DFT results

* ClCsO4 (space group P21/m, no. 11): HSE06 computed least direct gap 7.73 eV
* CoKO2 (space group P4/nmm, no. 129): r2SCAN computed least direct gap 1.51 eV
* ClH3LiN (space group Cmc21, no. 36), start: r²SCAN: G₀W₀@r2SCAN least direct gap by G0W0 from r2SCAN 8.69 eV, excess of the least direct gap over the band gap by G0W0 from r2SCAN 0.00 eV
* Rh2O3 (space group Ia-3): r2SCAN volume 10.9 Å³/atom